Computed values

SrPbHf2O6(100) slab (I-42m), 8.6 Å film; WC; CBM depth below vacuum 2.7 eV
matlockite (PbFCl) (P4/nmm); DFT-PBEsol; unit-cell parameter a 4.065 Å; unit-cell parameter c 7.185 Å; density 7.318 g/cm^3; mean NN distance 2.701 Å; shortest interatomic distance 2.522 Å [experiment: a = 4.09, c = 7.21 Å (matlockite), density = 7.129 g/cm³ (matlockite)]
Pb2SnSeTe2(10-10) slab (P-3m1), 15.7 Å film; r2SCAN+rVV10; calculated minimum direct band gap 0.631 eV
PbCdSSe(11-20) slab (R3m), 6.1 Å film; DFT-PBEsol; surface energy σ 0.4 J/m^2
Janus SnSSe (P3m1), nanosheet, 3 layers; r2SCAN+D3(BJ) (remark: doubtful); ionization potential 6.7 eV
CdSnSeTe (R3m), (11-20) surface, 6.4 Å film; DFT (LDA); ionization potential 5.1 eV
delta3-MoN, neutral nitrogen vacancy (site 2 of 2), 32-atom cell, N-rich; PET-OMAD-S (machine-learned potential); formation enthalpy 2.2 eV
Mo(110) slab (Im-3m), 17.9 Å film; revPBE; D(E) averaged from about 0.2 eV below to about 0.2 eV above EF 0.777 states/eV per atom